α-PbO2-type TiO2 with 4 V for Ti and 1 Ti vacancy in 16 formula units, lowest arrangement found, stress-free by r2SCAN+rVV10 (remark: this method missed its lab check; these methods wrongly put other TiO2 phases below rutile; the α-PbO2-type cell's phonons weren't tested) → energy relative to the rutile phase -21.6 meV per formula unit